Computed values

| Compound | Symmetry | System | Method | Density of states within about 0.4 eV of the Fermi level [states/eV per atom] | Spin polarisation near the Fermi level [%] | Net spin moment of the cell [μB] | Largest spin moment on one atom [μB] |
|---|---|---|---|---|---|---|---|
| D03 Fe3Ga | Fm-3m, #225 | Si replacing Fe (Si_Fe) (next to 8 Fe), 8.33% Si-doped | r²SCAN | 0.701 | -49.76 | 24.77 | 2.625 |